First-principles data

crystal; theory; activation barrier from the adsorbed reactant [eV]
*CH₃C(C)CH₂ → *CH₃C(C)CH + *H over Ru(101̄1); RPBE//rev-vdW-DF2; 0.30